Calculated properties

Compound, Symmetry, Functional, Energy of formation [eV/atom], experiment
monoclinic Ga3Al2SiSb4, C2, r2SCAN, -0.13, -
cubic Ca3Y2Ti3O12, Ia-3d, r2SCAN, -3.53, -
Tl2PbP4O12, I-4, r2SCAN, -2.09, -
B2 ScAl, -, PBEsol, -0.47, -
cubic MgTe, F-43m, r2SCAN, -1.06, MgTe (phase not stated): formation enthalpy = -50 kcal/mol (298 K)
Ca3Tb2Si3O12, Ia-3d, PBEsol, -3.23, -
tetragonal SrTiCl6, P42/m, r2SCAN+rVV10, -2.27, -
tetragonal LaAuSb2, P4/nmm, r2SCAN+rVV10, -0.87, -
hexagonal MgMoAs2, P63/mmc, r2SCAN, -0.46, -
CsBiSe2, C2/c, PBE, -0.76, -
triclinic Hg2Mo2O7, P-1, r2SCAN, -1.61, -
monoclinic Rb2HfSe3, C2/m, r2SCAN+rVV10, -1.53, -
monoclinic KCdGeF7, C2, r2SCAN, -2.76, -
LiNbWO6, R3, r2SCAN, -2.58, -
tetragonal KNa4Cl5, I4/m, r2SCAN+rVV10, -2.15, -
tetragonal CICl4, I4/mmm, r2SCAN+D4, -0.18, -
cubic PdGa2, Fm-3m, r2SCAN, -0.44, -
tetragonal CdMoTeO6, P-421m, r2SCAN+D4, -1.68, -
orthorhombic KNa2NiSn3, Cmcm, r2SCAN+rVV10, -0.19, -
monoclinic In2ZrBr3Cl3, Cm, r2SCAN+rVV10, -1.47, -
hexagonal NaMoO3, P63/mmc, r2SCAN, -2.01, -
orthorhombic CaRhAs, Pnma, r2SCAN, -0.98, -
cubic Ba2TiMoO6, Fm-3m, r2SCAN, -3.02, -
monoclinic As2SeS2, P21, r2SCAN+rVV10, -0.16, -
Ge2SeBr2, Pmn21, r2SCAN+rVV10, -0.37, -
hexagonal MgNiAsH, P-6m2, r2SCAN, -0.29, -
LiMg6Ga, Amm2, r2SCAN, -0.05, -
hexagonal ZrReSi, P-62m, r2SCAN, -0.83, -
tetragonal MgSnN2, I-42d, HSE06, -0.34, -
tetragonal MnRhAs, P4/nmm, r2SCAN, -0.47, -
trigonal SrSn2As2, P-3m1, r2SCAN, -0.59, -
rhombohedral CsNbCl6, R-3, r2SCAN+rVV10, -1.85, -